Computed values

## ZrMnO4 (P21/c), at 1.5 GPa
AK13 results
total magnetic moment per atom: 0.0 μB/atom

## Sr2TaNO3 (Immm), external pressure of 4 GPa
M11 results
calculated E_gap: 7.0 eV

## W2MoSe4Te2 (P3m1), -0.75% isotropic strain within the (0001) plane
HSE06+D3 results
lattice parameter along the a axis: 3.309 Å
c-axis lattice parameter: 20.94 Å
ρ_calc: 8.657 g/cm^3
average nearest-neighbour interatomic distance: 2.571 Å
smallest first-neighbour distance of molybdenum: 2.668 Å
first-shell Mo bond distance (max.): 2.668 Å

## Zr3Au2In (P4/mmm)
r²SCAN results
density of electronic states g(E) within roughly 0.2 eV on either side of the Fermi level: 0.849 states/eV per atom